Within HSE06, an ultrathin sheet of GaTe (in-plane uniaxial ε = +3%, ⊥ shortest lattice translation, other dimensions kept constant) is found to have a computed smallest direct gap of 2.405 eV.